{"compound": "polar orthorhombic HfO2 (space group 29) with cation-site Be at 3.12% and compensating O vacancies on 1.56% of the O sublattice", "system": "film orientation (001), biaxial strain +2%, one Hf31BeO63 SQS, switching path: uniform, polar ↔ spacer layer swap", "method": "r2SCAN+rVV10", "remark": "not checked against measurements", "energy of the reversed state relative to the start, with the dopants left in place [meV per formula unit]": 8.1, "spontaneous polarization (half the charge switched along c) [μC/cm²]": 40.4}
{"compound": "cation-codoped polar orthorhombic Hf0.5Zr0.5O2 containing Mg (6.25% of cation sites) and Ta (12.5% of cation sites)", "system": "zero stress, single Hf13Zr13Ta4Mg2O64 SQS cell, homogeneous polarization switching with polar and spacer layers interchanged", "method": "r2SCAN", "remark": "not checked against measurements", "energy of the reversed state relative to the start, with the dopants left in place [meV per formula unit]": 0.6, "spontaneous polarization (half the charge switched along c) [μC/cm²]": 50.2}
{"compound": "cation-codoped polar orthorhombic HfO2 containing Al (12.5% of cation sites) and Mo (6.25% of cation sites)", "system": "zero stress, single Hf26Al4Mo2O64 SQS cell, homogeneous polarization switching with polar and spacer layers interchanged", "method": "LDA", "remark": "not checked against measurements", "energy of the reversed state relative to the start, with the dopants left in place [meV per formula unit]": -15.5, "spontaneous polarization (half the charge switched along c) [μC/cm²]": 44.3}
{"compound": "polar orthorhombic HfO2 (space group 29) with cation-site In at 6.25% and compensating O vacancies on 1.56% of the O sublattice", "system": "ε = 0% (biaxial), (001) film, Hf30In2O63 SQS supercell, uniform P reversal along the tetragonal-mediated path", "method": "r2SCAN", "remark": "not checked against measurements", "energy of the reversed state relative to the start, with the dopants left in place [meV per formula unit]": -1.2, "spontaneous polarization (half the charge switched along c) [μC/cm²]": 48.5}